Simulation summary

rhombohedral Ge4TeSe3 (R3m, No. 160), neutral Ge vacancy (V(Ge)) (3-fold site), 32-atom supercell, referenced to the pure elements / PET-OMAD-S (machine-learned potential) / formation energy 0.1 eV
monoclinic AlGa2InO6 (Cm, No. 8) / DFT (PBE) / average electron effective mass 0.26 mₑ
ZnTa2O6 (C2), (001) surface, 11.7 Å film / DFT (PBEsol) / EA 2.2 eV
β-trisilicon tetranitride(0001) surface (P63/m, No. 176), 5.8 Å thick film / vdW-DF-cx / theoretical lowest direct bandgap 2.285 eV; vs measured: bulk Si3N4 (γ, spinel, Fd-3m): band gap = 5.05 eV (direct)